DFT results

AM05 gives Cs₃ClI₂ (P-3m1) a mean electron mass of 0.38 electron masses.
EAM (force field) predicts that WPt2 (Immm) (at 4 GPa) has a volume of 16 Å³ per atom.
hybrid DFT (HSE06) gives CsAuS₃ (C2/c) a volume of 33 Å³ per atom.
HISS gives MgSc₃Pt₂ (P4/mmm) a density of states within about 0.2 eV of the Fermi level of 0.347 states/eV per atom, a shear modulus (Hill average) of 55.89 GPa, a Young's modulus (Hill average) of 140.1 GPa, an elastic constant C11 of 191.1 GPa, an elastic constant C12 of 78.34 GPa and an elastic constant C13 of 59.27 GPa.
PBE0 predicts that MgBeCd4Se2Te4 (C2) (+1% uniaxial strain along [010]) has a calculated smallest direct gap of 2.352 eV.
DFT (LDA) gives HgSn (Pm-3m) (remark: without LO-TO splitting) a top optical phonon of 76 cm⁻¹.
DFT-PBEsol predicts that MgAsO3 (R-3) has a bulk modulus of 165 GPa.
MACE-MPA-0 (machine-learned potential) gives VSi (P2₁3) (remark: without LO-TO splitting) a top optical phonon of 413 cm⁻¹.
DFT-PBEsol gives Sr₂Ca₂Mg₂Sb₂AsP (Cm) a calculated band gap of 0.6 eV.
PBEsol+D3(BJ) predicts that KGeO₆I (P312) (remark: doubtful) has a hole mass (harmonic mean over directions) of 4.939 m_e.
hybrid DFT (HSE06) gives AlIn2Te2S2 (Cm) a volume of 25 Å³ per atom.
r2SCANh+SOC gives Y₂S₂Se (Immm) a volume of 28 Å³ per atom.